DFT results

crystal; case; method; remark; gain in integrated IR intensity per cell, taken as that of one line of matching height [km/mol]
H-terminated Si(100)-(2×1) (one H per dimer atom); gain peak (mostly the antisymmetric C-H stretch of CH3 bonded to Si) in the infrared difference spectrum (after less before, reacting groups only, field normal to the surface, 20 cm-1 line width) of the step Si-H* + SiMe3Cl → Si-SiMe3* + HCl, 1.2 nm² cell; r²SCAN+rVV10; "not checked against measurements; this method's intensities are noisy on Si and Ge, and weak ones by twofold or more; the product may have lower forms"; 12